First-principles data

(310)-oriented cubic Zn₂Ti₃O surface (P4₁32) by r2SCAN+rVV10 => surface energy σ 2.20 J/m^2
(10-12)-oriented hexagonal Bi₂Sr₃Ba₃N₂ surface (P6₃/mmc) by r2SCAN+rVV10 => surface energy σ 0.74 J/m^2
(311)-oriented cubic Y₂EuO₄ surface (Fd-3m) by DFT (r2SCAN) => surface energy σ 1.18 J/m^2
(12-35)-oriented rhombohedral Ni₂Fe₃ surface (R-3m) by DFT (r2SCAN) => surface energy σ 2.35 J/m^2
(411)-oriented tetragonal Ga₃Ta₅ surface (I4/mcm) by DFT (r2SCAN) => surface energy σ 2.47 J/m^2
(101)-oriented delta′-dititanium nitride surface by DFT (r2SCAN) => surface energy σ 2.62 J/m^2
(211)-oriented tetragonal SnIn₂ZnSb₄ surface (I-42m) by r2SCAN+rVV10 => surface energy σ 0.62 J/m^2
LaCo2B2 (I4/mmm), (105) surface, no spin by DFT (r2SCAN) => surface energy σ 1.94 J/m^2
(111)-oriented monoclinic RuNi₃Si₄ surface (Pm), spin-unpolarized by DFT (r2SCAN) => surface energy σ 1.97 J/m^2
hcp Mg (P63/mmc), (0001) surface by DFT (r2SCAN) => surface energy σ 0.61 J/m^2 [experiment: Mg (P63/mmc): mean surface energy = 0.79 J/m²]
(10-13)-oriented hexagonal SnMg₇ surface (P-6m2) by DFT (r2SCAN) => surface energy σ 0.65 J/m^2
(100)-oriented cubic magnesium thioaluminate surface (Fd-3m) by DFT (r2SCAN) => surface energy σ 0.52 J/m^2
(130)-oriented orthorhombic CuTi₄O₂ surface (Cmcm) by DFT (r2SCAN) => surface energy σ 1.68 J/m^2
(221)-oriented tetragonal V₈N surface (P4₂/mnm) by DFT (r2SCAN) => surface energy σ 2.84 J/m^2
(001)-oriented orthorhombic Ta₃NaN₅ surface (Cmcm) by DFT (r2SCAN) => surface energy σ 1.30 J/m^2
(213)-oriented tetragonal SrK₂P₄O₁₂ surface (I-4) by DFT (r2SCAN) => surface energy σ 0.43 J/m^2